Calculated properties

With DFT (r2SCAN), we obtain for a neutral Sn vacancy (VSn) in Sn3TiS8 in #166 (24-atom cell) an average nearest-neighbor outward relaxation at the defect site of -0.168 Å and a largest displacement of a host atom of 0.844 Å.
Calculations on CaLaCu4Ge4 in C2/m with PBE+D3(BJ) yield a density of states within about 0.4 eV of the Fermi energy of 0.322 states/eV per atom.
Calculations on Al4Mg in #2 with PET-OMAD-S (machine-learned potential) (remark: doubtful) yield a compression modulus of 71 GPa.
Calculations on AuCl in I41/amd with DFT (LDA) yield a volume of 22.8 Å3/atom.
Calculations on a neutral Sb vacancy (VSb) in GeBiSbTe4 in #160 (28-atom cell, from the pure elements) with rev-vdW-DF2 yield a defect formation enthalpy ΔH_f of 1.28 eV.
Calculations on the (11-20) surface of O3-type RuNaO2 (4.7 Å film) with DFT-PBE (remark: doubtful) yield a largest on-site spin moment of 0.961 μB.
Calculations on Mn replacing Cu (MnCu) in fluorite-type CuAl2 in #225 (1 in 8) with rSCAN yield a density of states within about 0.4 eV of the Fermi energy of 0.329 states/eV per atom, a degree of spin polarisation around E_F of -8.04 %, a net magnetic moment of the simulation cell (spin only) of 2.37 μB and a largest on-site spin moment of 2.444 μB.
Calculations on the (010) surface of PtTiSi2 in #26 (6.6 Å film) with optB86b-vdW yield a work function of 5.02 eV.
Calculations on a neutral Sr vacancy (VSr) in CuSrSb in #194 (24-atom cell) with DFT (LDA) yield a density of states within about 0.4 eV of the Fermi energy of 0.354 states/eV per atom.
Calculations on TiSiGe in #12 with DFT (r2SCAN) yield a density of states within about 0.4 eV of the Fermi energy of 0.293 states/eV per atom.
Calculations on the (110) surface of MoTiN in #109 (5.9 Å film) with DFT-PBEsol yield a density of states within about 0.2 eV of the Fermi energy of 0.949 states/eV per atom.
With PET-OMat-S (machine-learned potential), we obtain for a neutral Si interstitial in GeSi3 in P2/m (32-atom cell, Ge-rich) a defect formation enthalpy ΔH_f of 3.68 eV.